Calculations on ZnSnO2 (P4mm) with optB88-vdW yield an atomic volume of 17.2 Å3/atom.